Formula	Symmetry	Theory	Result
Sr2CuGe2Si	Fmmm	r2SCAN	per-atom electron population of the occupied Si(3p) states 3.4; silicon 3p band centre (filled states only, Fermi level at zero) -2.68 eV
VCo2Rh	P4/mmm	r2SCAN	reflectance at 450 nm 69 %; reflectance at 550 nm 69 %; reflectance at 633 nm 67 %; reflectance at 650 nm 67 %
LaPt9In2	R-3m	r2SCAN	lightness (L*) 84; a* value 1; b* coordinate in CIELAB colour space 4; CIELAB chroma C* 4
Pt4ZnAl3	I4/mmm	r2SCAN	abs. cross section per particle volume (small sphere in water, 400–700 nm) 17 μm²/μm³; abs. cross section per particle volume (small sphere in water, 700–1350 nm) 7.4 μm²/μm³
CsCaPO4	P21/m	HSE06	calculated minimum direct energy gap 6.66 eV; calculated SOC-corrected band gap 6.67 eV
Sc2Nb3Si3	Amm2	r2SCAN	imaginary part of the dielectric constant due to interband transitions at 0.5 eV 48; imaginary part of the dielectric constant due to interband transitions at 0.75 eV 31; imaginary part of the dielectric constant due to interband transitions at 1 eV 40; imaginary part of the dielectric constant due to interband transitions at 1.25 eV 34; imaginary part of the dielectric constant due to interband transitions at 1.5 eV 28; imaginary part of the dielectric constant due to interband transitions at 2 eV 23
NiRh4Ga5	P4/mmm	r2SCAN	imaginary part of the dielectric constant due to interband transitions at 3 eV 11; imaginary part of the dielectric constant due to interband transitions at 5 eV 5.6
VFe2Ir	P4/mmm	r2SCAN	local magnetic moment on V -1.64 μB; local magnetic moment on Fe 2.71 μB; local magnetic moment on Ir 0.33 μB